We ran DFT-PBEsol on Cs2NaSbSe4 in I-42m and found that its formation enthalpy is -0.81 eV per atom.
We ran Boltzmann equation in PET-MAD, on a structure that the potential relaxed and DFT didn't on SrZnNI in Cmcm (temperature: 300) and found that its orientationally averaged κph at T = 300 K from the BTE with MLIP force constants is 5.30 W/m·K, its κL along the highest-κL direction (BTE, MLIP, 300 K) is 10.86 W/m·K, its lowest directional lattice thermal conductivity at 300 K from the Boltzmann transport equation with a machine-learning interatomic potential is 1.45 W/m·K, its MLIP-based Boltzmann-transport lattice thermal conductivity anisotropy (highest/lowest direction) at 300 K is 7.51, its directionally averaged lattice thermal conductivity κL of the isotopically pure crystal at 300 K from the phonon BTE with an ML potential is 5.53 W/m·K and its mean relative phonon linewidth at 300 K (BTE, machine-learning potential) is 1.6 %.
When TiMo2Sn in I4/mmm is calculated with DFT-r2SCAN, the formation enthalpy is 0.13 eV per atom.
When Tl2Cu2HfSe4 in C222 is calculated with r²SCAN+rVV10, the magnetic moment is 0.00 Bohr magnetons per atom.
We ran r²SCAN+rVV10 on ReAl in P4/nmm and found that its mean atomic volume is 14.0 Å³/atom.
We ran DFT-r2SCAN on γ′-trinickel aluminide and found that its formation enthalpy is -0.42 eV per atom. Experimentally, it has a formation enthalpy of -153.1 kJ/mol (cubic, 298 K).
We ran DFT-r2SCAN on BaSi8 in R-3m and found that its computed energy band gap is 0.00 eV.
We ran DFT-r2SCAN on PtGeO4 in Fdd2 (temperature: 300, grain: 20) and found that its κL along the highest-κ direction at 300 K (r2SCAN, BTE) is 31.64 W/m·K, its Tr(κL)/3 of the isotopically pure material at 300 K (BTE, r2SCAN functional) is 23.74 W/m·K, its four-phonon scattering fraction for heat-carrying modes at 300 K from the Boltzmann transport equation with r2SCAN is 10 % and its phonon mean free path at 50% cumulative lattice thermal conductivity at 300 K (BTE, r2SCAN) is 50.1 nm.
When BaZnTh2N4 in R-3m is calculated with r²SCAN+rVV10, the highest magnetic moment on any atom is 0.17 μ_B, the Js is 0.06 T, the magnitude of the spin polarisation of the Fermi-level density of states is 57 % and the E(lowest non-FM order) − E(FM) is 12.9 meV per magnetic atom.
When CaSc2S4 in P-31m (temperature: 300) is calculated with Boltzmann equation in PET-MAD, on a structure that the potential relaxed and DFT didn't, the orientationally averaged κph at T = 300 K from the BTE with MLIP force constants is 4.37 W/m·K, the κL along the highest-κL direction (BTE, MLIP, 300 K) is 5.42 W/m·K, the lowest directional lattice thermal conductivity at 300 K from the Boltzmann transport equation with a machine-learning interatomic potential is 2.26 W/m·K, the MLIP-based Boltzmann-transport lattice thermal conductivity anisotropy (highest/lowest direction) at 300 K is 2.40, the directionally averaged lattice thermal conductivity κL of the isotopically pure crystal at 300 K from the phonon BTE with an ML potential is 4.39 W/m·K and the mean relative phonon linewidth at 300 K (BTE, machine-learning potential) is 1.2 %.
When ScNbB3 in Cmcm is calculated with phonons alone in r²SCAN, at 300 K, the electron mean free path λ at 300 K (r2SCAN) is 10.7 nm.
When CsSn2Br5 in I4/mcm is calculated with DFT-r2SCAN, the formation enthalpy is -1.18 eV per atom.
We ran HSE06+D3 on Sb7As5O18 in Pc and found that its mean atomic volume is 16.0 Å³/atom.
When Nb2CAs MAX phase in P63/mmc is calculated with r²SCAN+rVV10, the maximum Drude plasma frequency is 5.82 eV and the ratio of the highest to the intermediate plasma energy ħω_p is 1.2.
When Ca2H3Br in R-3m is calculated with DD-r²SCANH with spin-orbit coupling, the excess of the smallest direct bandgap over the fundamental bandgap at the DD-r2SCANH level is 0.79 eV.
We ran DFT-PBEsol on Ac4Bi3Po in Pm-3m and found that its Allen–Dynes logarithmic average frequency is 8.7 meV and its product λ⟨ω²⟩ of EPC constant and mean square phonon frequency is 19 meV².
When LaAsTe4 in P4mm (NM calculation) is calculated with r²SCAN+D4, the formation enthalpy is -0.73 eV per atom.
We ran DFT-r2SCAN on CaTl3 in I4/mmm and found that its compression modulus is 36 GPa.
We ran DFT-r2SCAN on Ba2CdSe3 in Pnma and found that its computed energy band gap is 2.15 eV.
When LiIn5Te8 in P-42m is calculated with DFT-HSE06, the computed Eg (direct) is 1.38 eV and the bandgap calculated with spin–orbit coupling (SOC) is 1.12 eV.
We ran DFT-HSE06 on 6H-lead diiodide in P3m1 and found that its computed Eg (direct) is 2.94 eV. In experiments on PbI2 (hexagonal, P-3m1), the band gap is 2.57 eV.
When CaW2O6 in R32 is calculated with DFT-r2SCAN, the net transport spin polarization along the majority-spin direction is 0.0 %, the lowest intraband plasma frequency over all polarization directions is 5.38 eV, the free-carrier plasma frequency along the direction where it is highest is 5.47 eV, the ρλ figure of merit is 13.6 10⁻¹⁶ Ω m², the ρ × λ (best axis) is 13.2 10⁻¹⁶ Ω m² and the resistivity–mean free path product along the least favorable axis is 13.7 10⁻¹⁶ Ω m².
When Th3C2As in P-3m1 is calculated with DFT-PBEsol, the mean atomic volume is 21.1 Å³/atom.
When KIrO3 in Pm-3m is calculated with DFT-r2SCAN, the theoretical density is 7.78 g/cm^3, the energy relative to competing phases is 171 meV atom⁻¹, the cohesive energy is 4.36 eV per atom and the DOS at the Fermi level is 0.40 per eV per atom. As measured, KIrO3 (KSbO3 type, Pn-3) has a density of 6.5 g/cm³.